With DFT (r2SCAN), we obtain for YNiIn in C2/m a volume of 20.7 Å³ per atom.
Calculations on BaCu2Se2 in Pnma with DFT (r2SCAN) yield an electron effective mass of 0.21 electron masses.
Calculations on Y2NiPdAs2 in Pmc21 with DFT-LDA yield a density of states within about 0.4 eV of the Fermi level of 0.431 states/eV per atom.
Calculations on rhombohedral NiCo in R-3m, rhombohedral with PET-OMat-S (machine-learned potential) yield an energy relative to the P4/nmm structure of 10.99 meV/atom.
Calculations on tetragonal Ga₆AuLa in P4/mmm, tetragonal with DFT (r2SCAN) yield a density of states within about 0.2 eV of the Fermi level of 0.254 states/eV per atom.
With PET-OMat-S (machine-learned potential), we obtain for orthorhombic Pt₃Ta in Pmmn, orthorhombic a shear modulus (Hill average) of 97.61 GPa, a Young's modulus (Hill average) of 259.9 GPa, a Poisson's ratio (Hill average) of 0.331, a longitudinal speed of sound in a polycrystal of 4.392 km/s, a transverse speed of sound in a polycrystal of 2.207 km/s and an elastic Debye temperature of 293.2 K.
With DFT (r2SCAN), we obtain for tetragonal AlY₆N₇ in I4/mmm, tetragonal (in the Sc₆AlN₇ lattice) a density of states within about 0.4 eV of the Fermi level of 0.089 states/eV per atom.
Calculations on tetragonal LuTeSe₂O in P4/nmm, tetragonal with DFT (PBEsol) yield a density of states within about 0.2 eV of the Fermi level of 0.148 states/eV per atom.